According to r2SCAN+rVV10, dimethylbis(methylcyclopentadienyl)hafnium adsorbed on methylated a-SiO₂ slab modeling SiOCH, bearing 2.8 Si-CH₃ groups and 1.4 OH groups per nm² (surface cell area 1.45 nm²) (remark: one patch of a glass that a learned potential made; the slab may have a lower form) has a change in the cell's dipole moment on adsorption (positive if its positive end points outward) of -0.03 e Å, a zero-point correction to the adsorption energy of 0.03 eV and a harmonic entropy of adsorption (250 °C, 1 bar) of -188 J/(mol K).
At the r2SCAN+rVV10 level, dichlorodimethylsilane adsorbed on a-Si₃N₄ surface bearing 4.3 NH₂ groups and 4.3 NH groups per nm² (surface cell area 1.16 nm²) (remark: one patch of a glass that a learned potential made; the slab has a lower form) shows a change in the cell's dipole moment on adsorption (positive if its positive end points outward) of -0.67 e Å, a zero-point correction to the adsorption energy of 0.05 eV and a harmonic entropy of adsorption (250 °C, 1 bar) of -177 J/(mol K).
According to r2SCAN+rVV10, NH3 adsorbed on a full inhibitor layer of (dimethylamino)trimethylsilane (bound by SiMe3(NMe2) → SiC5H14N* + ½ H2; 1.9 per nm²) on bare Ru(0001) (1.57 nm² cell) has a change in the cell's dipole moment on adsorption (positive if its positive end points outward) of 0.16 e Å, a change in work function on adsorption of -0.20 eV, a zero-point correction to the adsorption energy of 0.12 eV and a harmonic entropy of adsorption (250 °C, 1 bar) of -150 J/(mol K).